Calculated properties

zincblende gallium(III) antimonide, (001) biaxial strain, ε<sub>∥</sub> = +2%, ε<sub>⊥</sub> = 0 by optB86b-vdW -> lowest optical-branch frequency at the BZ center (negative for an imaginary mode) 204.3 cm⁻¹
AgHg<sub>2</sub>GaSe<sub>4</sub> [#121] by PBEsol -> lowest optical-branch frequency at the BZ center (negative for an imaginary mode) 22.35 cm⁻¹
scandium disilicide (ScSi<sub>2</sub>) [#191] by PBEsol+U -> lowest optical-branch frequency at the BZ center (negative for an imaginary mode) 136.5 cm⁻¹
NiGeSb [#166] by PET-OMat-S (machine-learned potential) -> lowest optical-branch frequency at the BZ center (negative for an imaginary mode) 28.08 cm⁻¹
AsSeCl [#156], -1.5% (0001) biaxial strain by r2SCAN+D3(BJ) -> lowest optical-branch frequency at the BZ center (negative for an imaginary mode) 100.5 cm⁻¹
LiYCl<sub>4</sub> [#12], uniaxial strain ε = +2% along [010] by vdW-DF-cx -> lowest optical-branch frequency at the BZ center (negative for an imaginary mode) 65.54 cm⁻¹
LiTiTe<sub>2</sub> [#164] by HSE06 -> lowest optical-branch frequency at the BZ center (negative for an imaginary mode) 100.1 cm⁻¹
YSi2 [P6/mmm] by vdW-DF-cx -> lowest optical-branch frequency at the BZ center (negative for an imaginary mode) 116.4 cm⁻¹
Al<sub>4</sub>PAs<sub>3</sub> [#115] by PBEsol -> lowest optical-branch frequency at the BZ center (negative for an imaginary mode) 81.30 cm⁻¹, ⟨ε<sub>∞</sub>⟩ 9.225, average lattice thermal conductivity at 300 K 44.43 W/m-K, κ<sub>L</sub> perpendicular to c at 300 K 47.50 W/m-K, lattice contribution to the c-axis thermal conductivity at 300 K 38.27 W/m-K, Tr(κ<sub>L</sub>)/3 at 300 K with zero isotopic mass variance 44.43 W/m-K
CaAg [#63] by PBEsol -> lowest optical-branch frequency at the BZ center (negative for an imaginary mode) 78.47 cm⁻¹
Cd<sub>3</sub>ZnTe<sub>4</sub> [#38], uniaxial strain ε = +3% along [100] by HSE06 -> lowest optical-branch frequency at the BZ center (negative for an imaginary mode) 32.14 cm⁻¹
Mg<sub>2</sub>Pb<sub>2</sub>SnS<sub>5</sub> [#160], under 4 GPa by PBEsol -> lowest optical-branch frequency at the BZ center (negative for an imaginary mode) 42.60 cm⁻¹